compound & case & theory & remark & result \\
\hline
Mo + Te system (two neutral atoms in free space) & zero of energy at infinitely separated atoms, lowest electronic state obtained & scalar-relativistic Hartree-Fock & not checked against measurements & interaction energy (0.35 Å apart) 8509.5 eV; interaction energy (0.4 Å apart) 5849.5 eV; interaction energy (0.45 Å apart) 4209.6 eV; interaction energy (0.5 Å apart) 3131.8 eV; interaction energy (0.6 Å apart) 1808.9 eV; interaction energy (0.7 Å apart) 1049.8 eV \\
Kr + Hf system (two neutral atoms in free space) & zero of energy at infinitely separated atoms, lowest electronic state obtained & scalar-relativistic r²SCAN & not checked against measurements; lacks spin-orbit coupling, which matters here & interaction energy (3 Å apart) 0.199 eV; interaction energy (3.25 Å apart) 0.109 eV; interaction energy (3.5 Å apart) 0.068 eV \\
Zn + Kr system (two neutral atoms in free space) & zero of energy at infinitely separated atoms, lowest electronic state obtained & scalar-relativistic Hartree-Fock & not checked against measurements & interaction energy (3.25 Å apart) 0.232 eV; interaction energy (3.5 Å apart) 0.130 eV \\
Ni + Ge system (two neutral atoms in free space) & zero of energy at infinitely separated atoms, lowest electronic state obtained & scalar-relativistic CCSD(T) & not checked against measurements; less sure, as one determinant describes the pair poorly & interaction energy (1 Å apart) 95.60 eV; interaction energy (2 Å apart) -2.313 eV \\